Calculated properties

crystal; symmetry; system; method; remark; result
gas-phase reaction MoO2Br2 + Si(OH)(CH3)(OSiH3)2 → MoO2(OSi(CH3)(OSiH3)2)Br + HBr; -; "second reactant: a molecular model of a silanol beside a methyl; surface modeled: a low-k organosilicate"; ωB97X-D3(BJ); -; "reaction entropy at 298 K and 1 bar -55.8 J/(mol K); zero-point contribution to the reaction enthalpy -8.0 kJ/mol"
the reaction CH2C(C)CH2* + O* → CH2C(C)CH* + OH* on Mo(111); -; -; rev-vdW-DF2; this method missed its lab check; activation barrier from the separately adsorbed reactants 0.92 eV
short-circuited CoAl(001)/wz-Al0.67Sc0.33N(0001)/CoAl(001) heterostructure with each electrode terminated by its Al plane; -; 8 cation planes thick, ordered alloy with zigzag chains of the rarer cation, CsCl-type CoAl strained to fit the film, abrupt single-domain model, at the interface that the polarization points away from; r2SCAN+rVV10; not checked against measurements; "distance from the film's outermost cations to the electrode's first plane 2.49 Å; buckling of the electrode's first plane 0.49 Å; Bader charge of the nearer half of the electrode 6.39 e/nm²; mean Bader charge of the film's outermost N -2.28 e; greatest height of the film's N beyond its outermost cations 0.66 Å"
clean AlAs(110); -; band of the symmetric C-H stretch of CH3 bonded to C (3 modes per cell) at the reacting site after the step AsH2C(CH3)3(g) → AsHC(CH3)3* + H* (at two bonded surface atoms (bare Al and bare As)), 1.4 nm² cell; DFT (PBEsol); the product may have lower forms; harmonic wavenumber (intensity-weighted mean) 2908 cm-1
amorphous InGaZnO4; -; "O atom (bonded to 2 In and 1 Zn; 3.61 Å from the defect) at an O vacancy (charge +2; the missing O was bonded to 1 In, 1 Ga and 1 Zn; nearest metals In at 2.1 Å, Ga at 2.3 Å, Zn at 2.4 Å, In at 3.0 Å and In at 3.4 Å)"; DFT (r2SCAN); "not checked against measurements; a learned potential made the glass; without the cell's charged background, about 0.2 eV higher per unit of positive charge; with the core hole its sign may differ"; "initial-state O 1s binding-energy shift (relative to its element's mean in the defect-free film) -0.40 eV; initial-state O 1s binding-energy shift (relative to the same atom without the defect) 0.12 eV"
F/NiSi(010) (coverage 10.6 atoms nm⁻², clean starting surface, Pnma cell with b shortest); -; 1.13 nm^2 surface supercell; r2SCAN+rVV10; "a rebuilt layer, which a real surface needn't reach; the starting surface has a lower form"; number of broken back bonds in the cell 12
gaseous Si(OMe)(OEt); -; name: ethoxo(methoxo)silicon; ωB97M-V without VV10//ωB97X-D3(BJ); -; dipole moment 1.75 D
a 3-atom Co cluster on bare tetragonal W2N(001), of the β-Mo2N type; -; lowest form found, including any reaction with the surface; DFT (PBEsol); "it reacts with the surface, and a lower structure may well be missing; its magnetic state differs between methods; the surface is metastable, as it has a lower form"; "shortest Co-Co distance within the cluster 2.58 Å; shortest distance to a surface N atom 1.81 Å; net Bader charge on the cluster -0.78 e; net Hirshfeld spin moment on the cluster 0.8 μB; adhesion energy against the free cluster frozen in this shape (positive if bound) 14.04 eV"
single Mo adatom on Co(0001) with 0.25 ML Cr substituted into the top layer; -; -; RPBE; the added element's arrangement is assumed; "distance to the nearest Co atom (at the easiest hop's saddle) 2.24 Å; height above the clean surface's outermost atom (at the easiest hop's saddle) 1.56 Å; Bader charge (at the easiest hop's saddle) 0.19 e; magnitude of its Hirshfeld spin moment (at the easiest hop's saddle) 0.37 μB"
the gas-phase protolysis MoOCl4 + (CH3)2NNH2 → MoO(CH3N(CH3)NH)Cl3 + HCl; -; -; PW6B95-D3(BJ)//ωB97X-D3(BJ); the same calculation in ωB97M-V missed its lab check on transition metals' reaction enthalpies; reaction enthalpy at 298 K -66.7 kJ/mol
Sr-substituted m-phase Hf0.5Zr0.5O2 (P21/c) with a Sr cation fraction of 3.12% and a compensating O-vacancy fraction of 1.56%; -; zero stress, one Zr16Hf15SrO63 special quasirandom structure (SQS); DFT (PBEsol); not checked against measurements; mean optical permittivity 5.07
RhScSi2; Pnma, no. 62; r²SCAN meta-GGA geometry, axes labelled c, a, b from longest to shortest; r2SCAN + SOC + Boltzmann transport with a constant relaxation time; "the same calculation in r2SCAN missed its lab check on Hall coefficients for a constant mean free path; may not be converged; so anisotropic that a polycrystal's value can lie far from the mean"; "ordinary weak-field Hall coefficient at 295 K (negative if electron-like) (field along a) -0.951 ×10⁻¹⁰ m³/C; ordinary weak-field Hall coefficient at 295 K (negative if electron-like) (field along b) -6.26 ×10⁻¹⁰ m³/C; ordinary weak-field Hall coefficient at 295 K (negative if electron-like) (field along c) 14.9 ×10⁻¹⁰ m³/C; ordinary weak-field Hall coefficient at 295 K (negative if electron-like) (averaged over directions) 2.58 ×10⁻¹⁰ m³/C"
borophosphosilicate glass with three B and two P to 14 Si (modelled as Si28B6P4O75); -; reaction P-O + NH3 → P-NH2 + H-O of one molecule with one P-O bond, at one 1.58 Å bond picked for a low transition state and for a low product, with the attacked P bonded to 4 O, and the leaving O to 1 P and 1 Si at an angle of 122° to the bond, before the molecule comes; r2SCAN+rVV10; the glass is a bond-switching model; "Bader charge of the attacked P 3.74 e; Bader charge of the leaving O -1.59 e"
reaction CF3NO(g) + e⁻ → CF3⁻(g) + NO(g); -; parent molecule: trifluoronitrosomethane; PBE0-D3(BJ)//ωB97X-D3(BJ); not checked against measurements; thermochemical threshold energy at 0 K 0.07 eV
baddeleyite (ZrO2); -; N-for-O substitution, 4e site, 3 Zr + 1 O neighbors, mean distance 2.21 Å; DD-RSH-CAM; -; "distance from the N atom to its nearest neighbour, O (charge +2) 1.36 Å; displacement of the N atom from the lattice site (charge +2) 0.73 Å; distance from the N atom to its nearest neighbour, O (charge +1) 1.46 Å; displacement of the N atom from the lattice site (charge +1) 0.56 Å; distance from the N atom to its nearest neighbour, Zr (charge 0) 2.12 Å; displacement of the N atom from the lattice site (charge 0) 0.05 Å"
wurtzite AlN with Sc on an Al site paired with a vacant N site at the 180° domain wall on (21-30); -; IDB* wall with one kink per 2.5 unit cells, moving by kink propagation, q = +1, defect sites (0.333, 0.667, 0) and (0.333, 0.667, 0.5) in the non-polar parent cell, wall area per defect 82 Å²; HSE06 on r2SCAN+rVV10 geometries; "not checked against measurements; uncorrected for its images' field, which can attract the wall"; "barrier for the wall to step through the defect (easier direction) 0.596 eV; barrier for the wall to step through the defect (harder direction) 0.616 eV; highest overall climb for the wall to pass the defect (easier direction) 1.255 eV; highest overall climb for the wall to pass the defect (harder direction) 1.577 eV"